First-principles data

LDA gives Mn2FeGe3 [Cmmm, orthorhombic] a total magnetic moment per atom of 0.86 Bohr magnetons per atom.

GGA-PBEsol gives Ru substituting for Sr in tetragonal SrHfO3 [I4/mcm] (1 in 6) a theoretical ε(lowest unoccupied) − ε(highest occupied) of 0.290 eV.